Simulation summary

When VThO4Br (No. 12) is calculated with r²SCAN, the magnitude of CQ(V) is 6.72 MHz, the highest zero-field quadrupole resonance frequency of the V nuclei is 1.44 MHz, the principal component of the electric field gradient at the bromine site is 9.88 ×10²¹ V/m², the ηQ(Br) is 0.43, the magnitude of CQ(Br) is 73.8 MHz and the highest zero-field quadrupole resonance frequency of the Br nuclei is 38.0 MHz.
We ran r²SCAN on La3Mg3Pt2Cu (P-62m) and found that its elastic stiffness constant C11 is 93.0 GPa, its elastic stiffness constant C12 is 44.7 GPa, its elastic stiffness constant C13 is 58.2 GPa, its elastic stiffness constant C33 is 105 GPa and its elastic stiffness constant C44 is 33.1 GPa.
When Nb3CrMn8 (Cm) is calculated with r²SCAN, the Mn–Mn nearest-neighbor distance is 2.44 angstrom, the NN Cr–Mn separation is 2.76 angstrom and the NN Nb–Mn separation is 2.80 angstrom.
When the cesium actinium protactinium sulfide Cs3Ac3PaS8 (No. 166) is calculated with r2SCAN+rVV10, the ΔE to next VB (same spin) is 2.26 eV and the magnitude of the VBM offset between spin channels is 2.31 eV.
When MgZrIr4Zn2 intermetallic (No. 123) is calculated with r²SCAN, the imaginary part of the interband dielectric function at 0.5 eV is 31, the imaginary part of the interband dielectric function at 0.75 eV is 26, the imaginary part of the interband dielectric function at 1 eV is 18, the imaginary part of the interband dielectric function at 1.25 eV is 16, the imaginary part of the interband dielectric function at 1.5 eV is 16 and the imaginary part of the interband dielectric function at 2 eV is 19.
We ran r²SCAN on the cesium cadmium vanadium oxide CsCdVO4 (No. 4) and found that its average Cs Bader charge is 0.89 e, its average Cd Bader charge is 1.34 e, its average V Bader charge is 2.25 e and its average O Bader charge is -1.12 e.
When Ca2(SO4)(OH)2 (C2/c) is calculated with r²SCAN, the shear modulus is 27.5 GPa, the elastic modulus is 71.5 GPa, the Poisson coefficient is 0.30, the crystal density is 2.53 g cm⁻³, the bulk modulus of elasticity is 59.5 GPa and the A^U is 0.47.
We ran r²SCAN on Rh2VSn intermetallic (No. 139) and found that its volume dependence of the magnetic moment, ∂ln m/∂ln V is 1.42 and its bulk modulus of elasticity is 190 GPa.